Calculations on W incorporated on the Nb sublattice (W_{Nb}) in tetragonal IrNbSr in No. 129 (site fraction 1/8) with rev-vdW-DF2 yield an electronic DOS in a window of about ±0.4 eV centered on the Fermi energy of 0.778 states/eV per atom.
Calculations on neutral S on the Se site (S_{Se}) (site 1 of 6) in trigonal SnHfSSe3 in No. 156 (relative to the pure elements, supercell of 36 atoms) with PET-OMat-S+D3(BJ) (machine-learned potential) yield a formation energy of -0.3 eV.
Calculations on the (0001) surface of Ir2Rh in P-3m1 (13.2 Å film) with HSEsol (remark: doubtful: it includes the strain energy of another functional's geometry) yield an E_surf of 2.9 J/m².
Calculations on a neutral vacant Pt site (Va_{Pt}) (site 3 of 3) in tetragonal Ga3Pt4ScLa2 in No. 115 (relative to the pure elements, supercell of 30 atoms) with DFT-PBEsol yield a formation energy of 2.7 eV.
With DFT-HSE06, we obtain for tetragonal ZnHgTe2 in No. 122 a calculated minimum direct band gap of 0.954 eV.
Calculations on Zn incorporated on the Ga sublattice (Zn_{Ga}) in orthorhombic GaPt2Ti in No. 59 (site fraction 1/8) with DFT-HSE06 yield a substitutional energy of 0.1 eV.
Calculations on a neutral Mg-on-Zr antisite (site 2 of 2) in MgZr3N in Pmmm (30-atom cell) with EV93 yield an electronic DOS in a window of about ±0.4 eV centered on the Fermi energy of 0.635 states/eV per atom.
Calculations on BaI4 in P-1 with DFT-HSE06 yield an E_f of -1.3 eV atom⁻¹.
Calculations on Si incorporated on the N sublattice (Si_{N}) (site 3 of 6) in monoclinic Al2In2N3Sb in No. 6 (site fraction 1/12) with GAM (remark: doubtful: it includes the strain energy of another functional's geometry) yield a substitutional energy of 2.0 eV.
With DFT-PBEsol, we obtain for TlLaIn2Cl6 in R3 an E_f of -1.5 eV atom⁻¹.
With EAM (force field), we obtain for tetragonal Ni4Pd3Co in No. 139 a VRH shear modulus G of 52.11 GPa, a VRH-averaged elastic modulus E of 140.5 GPa, an elastic constant C11 of 192.4 GPa, an elastic constant C12 of 133.7 GPa, an elastic constant C13 of 136.7 GPa and an elastic constant C33 of 190.7 GPa.
Calculations on P incorporated on the O sublattice (P_{O}) in tetragonal MoOCl4 in No. 79 (site fraction 1/4) with r2SCAN+D3(BJ) yield a total spin moment per cell of 1 Bohr magnetons and a highest spin magnetic moment among all atomic sites of 0.285 Bohr magnetons.